SCAN predicts that an atomically thin sheet of InGaSe2 (bilayer, one layer rotated by 180°, Se at the hollow site) (remark: doubtful) has an ionisation energy of 5.53 eV.

DFT-r2SCAN gives LaZrCo2SiGe (P2/m) (1:1 superlattice) a density of states within about 0.4 eV of the Fermi energy of 0.647 states/eV per atom.

DFT-r2SCAN gives CaPd2SnSi (I4mm) a density ρ of 6.671 g cm⁻³, a mean distance to the closest neighbouring atom of 2.630 Å, a cell length a of 4.345 Å, a c-axis lattice parameter of 10.54 Å and a mean bond length at the Sn site for 5-fold coordination of 2.666 Å.

r2SCAN-L gives LaYTa2O8 (P2/c) (2 + 2 superlattice) an orientationally averaged effective hole mass (harmonic average) of 2.296 m₀.

DFT-PBEsol gives Pt6AlGa (R-3m) (2 + 2 superlattice) a formation enthalpy of -0.58 eV atom⁻¹.

DFT-HSE06 predicts that Ti3Sn (Pm-3n) has a calculated band-gap energy of 0.00 eV.

DFT-r2SCAN gives La2ZrTiSi2 (P-4m2) a cell length a of 4.235 Å, a c-axis lattice parameter of 8.009 Å, a density ρ of 5.468 g cm⁻³, a mean distance to the closest neighbouring atom of 2.901 Å and a mean bond length at the Si site for 4-fold coordination of 2.764 Å.

DFT-PBEsol predicts that HfTiTe3 (P21/m) has a mean atomic volume of 25.1 A^3/atom.

DFT-r2SCAN predicts that K2FeRuO6 (R-3m) (2 + 2 superlattice) has a density ρ of 4.731 g cm⁻³, a mean distance to the closest neighbouring atom of 2.048 Å, a cell length a of 5.461 Å, a c-axis lattice parameter of 26.99 Å, a mean bond length at the Ru site for 6-fold coordination of 1.908 Å and a mean bond length at the Fe site for 6-fold coordination of 1.970 Å.

DFT-r2SCAN gives HfVRuNi (P4mm) a calculated band-gap energy of 0.00 eV.

SevenNet-0 (machine-learned potential) gives NbTaAl (P63/mmc) a formation enthalpy of -0.23 eV atom⁻¹.

DFT-PBEsol gives rutile-type ZrO2 (P42/mnm) an orientationally averaged effective hole mass (harmonic average) of 1.943 m₀.